At the B3LYP-D4/C-PCM with 12 explicit outer waters level, the aqueous [ZrF(OH)(H₂O)₆]²⁺ ion (CN 8 dodecahedron, mult. = 1) shows an average bond distance r(Zr–F) of 2.023 Å, a mean zirconium–oxygen distance for coordinated OH⁻ of 2.025 Å, a mean Zr–O(aqua) distance of 2.305 Å, a n_HB donated to outer-shell waters of 12 and a no. of H-bonds accepted from outer H₂O of 3.
According to HISS, Cl on C's site next to a vacancy of C in 4H-SiC (P63mc) (on the hexagonal site of C and the hexagonal site of C, net spin 1 μB at charge +2 and 0 μB at charge +1, in a metastable form at charge +2) (remark: such values missed their lab check) has a vertical emission energy for radiative electron capture at charge state +2 of 1.48 eV, a vertical optical transition energy for electron ionization at q = +1 of 2.65 eV, a vertical luminescence energy for valence-band hole capture, initial defect charge +1 of 1.03 eV and a vertical valence-band-to-defect transition energy, initial charge +2 of 2.20 eV.
According to ωB97M-V//PBE0-D3(BJ), the gas-phase reaction [InCl2(OAc)]2 → 2 InCl2(OAc) (remark: not checked against measurements) has an enthalpy of dissociation at 298 K of 107.6 kJ/mol, a free energy change ΔG for the reaction at 298 K, 1 bar of 52 kJ/mol, a free energy change ΔG for the reaction at 500 K, 1 bar of 11 kJ/mol and a free energy change ΔG for the reaction at 700 K, 1 bar of -28 kJ/mol.
At the HSE06 on r2SCAN geometries level, an O atom (bonded to 1 Ga and 2 Zn at 1.82 to 1.94 Å) in amorphous InGaZnO4 (cooled at 3 K/ps) (defect-free, quenched sample 7) (remark: such values missed their lab check; a learned potential made the glass) shows a NQCC C_Q for ¹⁷O of 5.48 MHz.
At the scalar-relativistic MP2 level, an isolated system of two neutral thallium atoms (lowest electronic state found, head-on collision, vs. center-of-mass energy) (remark: not checked against measurements) shows a closest-approach distance at 300 eV of 1.075 Å.
At the ωB97M-V//ωB97X-D3(BJ) level, the gas-phase oxidative addition RhCl(CO) + NH3 → RhH(NH2)Cl(CO) (remark: this method missed its lab check on transition metals' reaction enthalpies) shows an enthalpy of reaction at 298 K of -7.6 kJ/mol, a ΔG of reaction at 100 °C and 1 bar of 44.8 kJ/mol, a ΔG of reaction at 200 °C and 1 bar of 58.4 kJ/mol, a ΔG of reaction at 300 °C and 1 bar of 71.9 kJ/mol and a ΔG of reaction at 400 °C and 1 bar of 85.1 kJ/mol.
At the HSE06-D3(BJ)//r2SCAN+rVV10 level, the etch step (*Si)2(*SiF)Si• + SF6(g) → (*Si)2(*SiF)SiF + SF5(g) (the dangling bond taking F from SF6) on Si(100)-(2×1) surface with every surface dimer terminated by one F per atom (A = 1.18 nm² per surface cell) (remark: not checked against measurements) shows an initial-state adsorption energy E_ads (negative values indicate binding) of -0.24 eV and a reaction energy from the separated reactants to the separated products of -1.23 eV.
At the optB88-vdW//r2SCAN+rVV10 level, the reaction O-H* + CoCp2 → O-Co(C5H5)* + CpH (CoCp2 = bis(cyclopentadienyl)cobalt) at a full inhibitor layer of acetic acid (bound by AcOH + OH* → C2H3O2* + H2O; 3.4 per nm²) on amorphous SiO2 with 4.1 OH per nm² (1.45 nm² cell) (remark: not checked against measurements; an unconfirmed saddle; one patch of a glass that a learned potential made; the slab has a lower form) shows a TS energy relative to separated reactants of 0.65 eV, a surface reaction barrier starting from the adsorbed state of 1.45 eV and an increase in TS energy caused by the inhibitor, relative to the uninhibited surface, each at its best site of 0.91 eV.
According to PBEsol, a 4-atom W cluster on Ru(0001) (lowest form found, unreacted with the surface) (remark: the same calculation in r2SCAN+rVV10 missed its lab check) has an energy gain per atom on clustering of isolated adatoms (positive if clustering is favorable) of 0.06 eV, an energy cost of splitting off one atom as an isolated adatom of 0.16 eV, a per-atom energy with the bulk metal as zero of 1.43 eV, an average binding energy per atom of the supported cluster, free-atom reference (positive = bound) of 7.71 eV and an E_2 + E_2 − E_N (adsorbed clusters, N the total number of atoms) of 0.65 eV.
According to HSE06, AlN (wurtzite), Li content 8.33% and Si content 16.7% of cation sites (no applied stress, one SQS realization with cell contents Al₃₆Si₈Li₄N₄₈, uniformly poled (one domain)) (remark: not checked against measurements) has a piezoelectric coefficient e33 of 1.40 C/m2, a piezoelectric coefficient e31 of -0.52 C/m2, a piezoelectric coefficient e15 of -0.30 C/m2 and a piezoelectric modulus e31,f of a laterally clamped film of -0.90 C/m2.
According to PBE0-D3(BJ)/SMD//B3LYP-D4, the aqueous-phase hydrolysis of the Si-O linkage by H₃O⁺ in the Si(CH₃)₂(OH)-OSi(OH)₃ cluster representing a low-κ organosilicate dielectric (explicit solvation by 3 further H2O, 1 mol dm⁻³ etchant, by an associative mechanism) (remark: this method missed its lab check; probably too high, as the hydronium must stay beside the bond) has a ΔG‡ at 25 °C (maximum rise in G from the reactants or any prior minimum) of 101.9 kJ/mol and a log10(k_Eyring/s⁻¹) per bond at 25 °C with 1 mol/L etchant of -5.1.
At the HSE06 level, As on Zr's site in HfZrO4 (P21) (an ordered alloy) (remark: this method missed its lab check) shows an upper limit of the stable charge-state range of 1 e and a lowest stable charge state of -1 e.